rev-vdW-DF2//r2SCAN+rVV10 run on hydroxylated α-cristobalite SiO₂(101) (single silanols, 4.9 OH/nm²), reaction O-H* + SiHMe3 → O-SiMe3* + H2 (first ligand exchange), 1.63 nm² supercell (remark: not checked against measurements) finished: energy of adsorption of the unreacted species (exothermic taken as negative) = -0.40 eV, energy of the separated products relative to the separated reactants = -1.30 eV, energy of the adsorbed products relative to the separated reactants, prior to desorption = -1.38 eV, ΔE for desorption of the volatile product = 0.08 eV